DFT results

SnNaF2Cl (110) (P21/m), 10.0 Å slab / DFT-LDA / valence band maximum below the vacuum level 6.13 eV
SnS (010) (P212121), 14.8 Å slab / HISS / valence band maximum below the vacuum level 5.51 eV [lab value: SnS (Pnma): ionisation energy 4.71 eV (single crystal, 300 K, XPS)]
Pt3SnS8 (P2/m), two-dimensional (2D) nanosheet, 2-layer / r2SCAN meta-GGA / valence band maximum below the vacuum level 6.34 eV
hexagonal BN, two-dimensional (2D) nanosheet, 1L nanosheet / r²SCAN+rVV10 / valence band maximum below the vacuum level 6.04 eV